With r2SCAN+rVV10, we obtain for ZrMnCoGe [F-43m] (+1.5% biaxial strain in the (001) plane) a strain energy E_s of 7.084 meV/atom and a ⟨σ_∥⟩ (tension positive) of 5.542 GPa.

With MACE-MPA-0 (machine-learned potential), we obtain for Cs3PS3 [R3m] (+0.75% uniaxial strain along [1-100]) a strain energy E_s of 0.053 meV/atom and a stress along the uniaxial loading direction (positive for tension) of 0.066 GPa.

Calculations on AlP [P42/mnm] (+1.5% biaxial strain in the (100) plane) with SG4 yield a strain energy E_s of 2.604 meV/atom and a ⟨σ_∥⟩ (tension positive) of 1.510 GPa.

Calculations on Al1 B4 N5 [I-4m2] ((001) biaxial strain, ε = -1.5%) with PET-OMAD-S (machine-learned potential) yield a strain energy E_s of 6.487 meV/atom and a ⟨σ_∥⟩ (tension positive) of -10.67 GPa.

Calculations on Br1 H2 I3 Tl2 [Fmm2] ((001) biaxial strain, ε = -0.5%) with SCAN+rVV10 yield a strain energy E_s of 0.230 meV/atom and a ⟨σ_∥⟩ (tension positive) of -0.178 GPa.

Calculations on Ba4 O12 Pb1 Zr3 [Im-3m] (+1.6% strain along the [111] axis, no transverse cell relaxation) with DFT-PBEsol yield a strain energy E_s of 2.961 meV/atom and a stress along the uniaxial loading direction (positive for tension) of 3.944 GPa.

With Stillinger-Weber (force field), we obtain for zinc-blende ZnS [F-43m] (-0.8% biaxial strain in the (110) plane) a strain energy E_s of 0.799 meV/atom and a ⟨σ_∥⟩ (tension positive) of -0.834 GPa.

With DFT-PBEsol, we obtain for zinc-blende SiGe [F-43m] (+3.6% biaxial strain in the (111) plane, other dimensions held) a strain energy E_s of 32.63 meV/atom and a ⟨σ_∥⟩ (tension positive) of 6.289 GPa.

With WC, we obtain for Li2O (dilithium oxide) [P4_2/mnm] ((001) biaxial strain, ε = +2%) a strain energy E_s of 2.939 meV/atom and a ⟨σ_∥⟩ (tension positive) of 2.477 GPa.

Calculations on ordered Mg0.25Cd0.75S [P-43m] ((001) biaxial strain, ε = -2.4%) with DFT-r2SCAN yield a strain energy E_s of 4.554 meV/atom and a ⟨σ_∥⟩ (tension positive) of -1.264 GPa.

With DFT-PBEsol, we obtain for ordered Ga0.75Al0.25P0.25As0.75 [Pmm2] ((001) biaxial strain, ε = +3%) a strain energy E_s of 13.70 meV/atom and a ⟨σ_∥⟩ (tension positive) of 3.200 GPa.

With DFT-r2SCAN, we obtain for ordered Ga0.5Al0.5N [P4/mmm] ((100) biaxial strain, ε = -1%) a strain energy E_s of 3.834 meV/atom and a ⟨σ_∥⟩ (tension positive) of -6.762 GPa.

Calculations on I6 Na2 Pt1 [R-3] (+1.5% uniaxial deformation along [11-20]) with r2SCAN+D3(BJ) yield a strain energy E_s of 0.523 meV/atom and a stress along the uniaxial loading direction (positive for tension) of 0.320 GPa.

With BEEF-vdW, we obtain for As1 Ga1 Na1 [C2/m] ((001) biaxial strain, ε = -3%) a strain energy E_s of 10.23 meV/atom and a ⟨σ_∥⟩ (tension positive) of -2.189 GPa.

Calculations on Cs4 P2 Zn1 [R-3m] ((0001) biaxial strain, ε = +1.6%) with SevenNet-l3i5+D3(BJ) (machine-learned potential) yield a strain energy E_s of 1.699 meV/atom and a ⟨σ_∥⟩ (tension positive) of 0.379 GPa.

Calculations on tetragonal silicon(IV) sulfide (sheared by +1.12% between the [110] and [001] axes) with DFT-r2SCAN yield a strain energy E_s of 0.317 meV/atom and a shear stress τ of 0.406 GPa.